With rVV10, we obtain for NbNi₂Te₂Se [#11] a DOS within ~0.4 eV of E_F of 0.635 states/eV per atom, a G_VRH of 18.69 GPa, a Hill-averaged Young's modulus of 48.46 GPa and a Poisson's ratio from the Hill-averaged bulk and shear moduli of 0.296.
With DFT-HSE06, we obtain for the BaAu (100) surface [#62] (8.3 Å film) a WF of 2.02 eV.
Calculations on Ni-site Mn (site 3 of 3) in WNi₇ [#187] (1 in 21) with r²SCAN+rVV10 (remark: doubtful: the cells may be in different spin or electronic states, so their differences needn't come from the stated change) yield a ΔE_sub of -0.06 eV.
Calculations on the IrGe (100) surface [#62] (8.3 Å film) with DFT-PBEsol yield a WF of 4.88 eV.
Calculations on TaTi₃C₄ [#65] with DFT-PBEsol yield a DOS within ~0.4 eV of E_F of 0.235 states/eV per atom.
With DFT-HSE06, we obtain for a neutral Pd-site vacancy (next to 2 In, 8 Pd and 2 Ti) in TiPd₆In [#123] (32-atom cell, from the pure elements) (remark: doubtful: it includes the strain energy of another functional's geometry) a formation enthalpy of 1.90 eV.
Calculations on Te-site I (site 1 of 2) in SnTe₂ [#186] (1 in 16) with r²SCAN+rVV10 yield a cell length a of 4.143 angstrom, a lattice constant c of 13.16 angstrom, an average distance from the dopant site to its 3 nearest neighbors of 3.158 angstrom and a ΔV/V (per-atom volumes) of 2.548 %.
With SevenNet-l3i5 (machine-learned potential), we obtain for MgHf2Ni4Al [P-3m1] a G_VRH of 42.37 GPa, a Hill-averaged Young's modulus of 116.4 GPa, a C11 of 204.6 GPa, a C12 of 127.1 GPa, a C13 of 120.5 GPa and a C33 of 233.6 GPa.
Calculations on the InZnVF₆ (112̄0) surface [#149] (8.0 Å film) with DFT-PBEsol yield a VBM depth below vacuum of 4.60 eV.
Calculations on a neutral Ti-on-Hf antisite defect (site 1 of 2) in Hf₂TiSnS₈ [#156] (36-atom cell) with r²SCAN+D3(BJ) yield an average outward movement of the atoms coordinating the defect site of -0.078 angstrom and a maximum change in position of a host atom of 0.080 angstrom.
Calculations on the Sc₂Fe₃Cu (101̄0) surface [#194] (12.5 Å film) with r²SCAN+rVV10 (remark: doubtful: it includes the strain energy of another functional's geometry) yield a surface energy of 2.01 J/m2.
With DFT-PBEsol, we obtain for Ir-site Co in YIrZn [#63] (1 in 12) a ΔE_sub of 1.17 eV.